Computed values

Compound  System  Method  Remark  Result
beta-trisilicon tetranitride  Al_Si-O_i associate, charge +1, spin 1, about C1 symmetry, nucleus: Al with 4 N at 1.79 to 1.95 Å and 1 O at 1.92 Å, part of the defect, 1.88 Å from the atom with the most spin  HSE06  -  ²⁷Al nuclear quadrupole coupling constant (NQCC) 13.1 MHz; EFG asymmetry (Vxx − Vyy)/Vzz 0.61; Voronoi spin population of the atom -0.008 electrons; Ns↑ − Ns↓ in the atom's PAW sphere -0.005 electrons; integrated p spin density inside the atomic PAW sphere -0.009 electrons; d contribution to the site's PAW-sphere spin magnetisation 0.002 electrons
amorphous In-Ga-Zn-O (In:Ga:Zn = 5:1:6)  O atom (of a hydroxyl; neighbours Zn at 2.10 Å (which has 4 O), In at 2.25 Å (6 O), In at 2.32 Å (6 O); H at 0.973 Å; 0.97 Å from the defect) at interstitial H (charge +1; as a hydroxyl; nearest metals Zn at 2.3 Å, Zn at 2.5 Å, In at 2.5 Å, In at 2.7 Å and In at 2.9 Å)  LAK with a full core hole on r2SCAN geometries  such values missed their lab check; a learned potential made the glass  ΔE_onset (O K-edge XAS, relative to the same atom without the defect) 1.89 eV; O K-edge absorption centroid shift relative to the same atom without the defect 0.93 eV
SiO2/GaN (polar faces)  Si atom (bonded to 4 O at 1.59 to 1.83 Å; 3.2 Å from the defect's centre; 3.9 Å into the amorphous SiO2 from the interface at the Ga face (0001) of GaN) at an O vacancy (charge +2; 3.6 Å into the amorphous SiO2 from the interface at the Ga face (0001) of GaN) in a stack  HSE06  one small model of the interface; atoms move off their sites  ground-state IAO charge of Si 1.84 e
indium monophosphide  P_i, q = +2, S = 1/2, approximately C_3v symmetry  HSE06  this charge is never the stable one  integrated spin density summed over all In sites 0.14 electrons; integrated spin density summed over all P sites 0.86 electrons
silicon dangling bond with two silicon back bonds and one oxygen back bond near the interface of lanthanum-doped HfO2 on SiO2/Si(001)  0.5 Å into the Si from interface 1, the upper (001) face of Si against SiO2, total charge 0, reaction: Si• + H2 → Si-H + H  HSE06  one path at one site in one model; the released atom ends up bonded, not free; may include a change elsewhere in the stack; this method missed its lab check  activation barrier in the forward direction 0.93 eV
Li (single atom) / free-standing pristine 1L 1T-HfS2  -  RPBE on r2SCAN+rVV10 geometries  not checked against measurements; may not be converged  permeation barrier across the sheet, referenced to the landing site 3.64 eV
bare Cu(111)  surface Cu atom (bonded to 9 Cu, and to In of the adsorbate; level with the adsorbate-free surface's top heavy atom; one of 3 alike) beside reacted InMe3 (split into CH3In (on Cu) and 2 × CH3 (on Cu)), coverage 1.14 per nm²  r2SCAN ΔSCF on r2SCAN+rVV10 geometries  its lab check passed, but had no case like this; other products may be lower  Cu 2p3/2 binding energy (referenced to the Fermi level, calibrated to one measured line) 932.89 eV; ΔEB(Cu 2p3/2) relative to the substrate line 0.09 eV; initial-state component of the Cu 2p3/2 binding energy shift with respect to the substrate line 0.09 eV; final-state contribution to the Cu 2p3/2 core-level shift relative to the substrate peak 0.00 eV
α-cristobalite SiO2(101) with 4.9 NH2 per nm²  band of the N-C stretch of CH3 bonded to N (mixed with the C-C stretch of CH3 bonded to C; the lower in wavenumber of 2 such; one mode per cell) at the reacting site after the step N-H* + Hf(NEtMe)4 → N-Hf(NEtMe)3* + HNEtMe, 1.6 nm² cell  r2SCAN+rVV10  one of several forms of this termination; the product may have lower forms  d_avg of the bonds involved in the stretching mode 1.453 Å; Cartesian force constant of the bonded pair projected onto the bond axis 19.5 eV/Å²; contribution of the assigned motion to the band 26 %